{"compound": "Hf₅Si", "space_group": "#155", "method": "r2SCAN+D3(BJ)-ATM", "calculated bandgap energy [eV]": 0.0}
{"compound": "Ta₂Cu₂Si₂AsP", "space_group": "#99", "method": "r2SCAN-L", "calculated bandgap energy [eV]": 0.0}
{"compound": "Sr₂GaSi₃", "space_group": "#25", "method": "HISS+SOC", "calculated bandgap energy [eV]": 0.0}
{"compound": "Ba2ZnF6", "space_group": "P-3m1", "system": "+1.5% uniaxial strain along [0001], other dimensions held", "method": "GGA-PBEsol", "calculated bandgap energy [eV]": 5.7}